Calculated properties

Compound  System  Functional  Remark  ⟨ICOHP⟩ of S–Au bonds, added S bound to 4 Au [eV]  Mean ICOBI per S–Au bond, added S with 4 Au neighbors
S adsorbed on clean Au(100), coverage 3.0 nm⁻²  1.34 nm² surface cell  r²SCAN+rVV10  from a provisional projection  -1.84  0.31